We ran DFT (r2SCAN) on cubic Co₃NiH₄ (#221) (remark: doubtful: it includes the strain energy of another functional's geometry) and found that its ΔH_mix relative to NiH (Fm3̄m) and CoH (Fm3̄m) is 32.25 meV atom⁻¹.